Calculated properties

| formula | case | theory | remark | diffusivity activation energy (E_a) [eV] |
|---|---|---|---|---|
| added bromine atom in amorphous Ti42Si8N50 | ensemble average over cells, no zero-point contribution | PBEsol on rescaled r2SCAN geometries | not checked against measurements; the glass itself settled at a site, which makes this unsure; a most stable site has a host atom moved to another place, and a lower one may have been missed; an unconverged hop may be higher; leaves out a cell with no converged saddle; for H in metallic glasses such barriers are mostly above the measured ones; a learned potential made the glass | 4.47 |
| an extra O atom in amorphous TaB2 | in one cell, at the highest saddle of the easiest endless path, with nearby atoms Ta 1.98, Ta 2.00, Ta 2.04, B 2.07, B 2.10 Å away, without zero-point energy | DFT-r2SCAN | not checked against measurements; a saddle's energy may be too low, if the glass itself settled; a most stable site has a host atom moved to another place, and a lower one may have been missed; for H in metallic glasses such barriers are mostly above the measured ones; a learned potential made the glass | 2.78 |
| added oxygen atom in amorphous Mo2C | in one cell, at the highest saddle of the easiest endless path, with nearby atoms Mo 1.96, Mo 1.99, Mo 2.16, C 2.24, Mo 2.40 Å away, without zero-point energy | RPBE on rescaled r2SCAN geometries | not checked against measurements; a most stable site has a host atom moved to another place, and a lower one may have been missed; for H in metallic glasses such barriers are mostly above the measured ones; a learned potential made the glass | 2.48 |
| added bromine atom in amorphous Ta36Si14N50 | ensemble average over cells, no zero-point contribution | DFT-r2SCAN | not checked against measurements; a most stable site has a host atom moved to another place, and a lower one may have been missed; one hop may have a higher saddle; an unconverged hop may be higher; leaves out a cell with no converged saddle; for H in metallic glasses such barriers are mostly above the measured ones; a learned potential made the glass | 4.64 |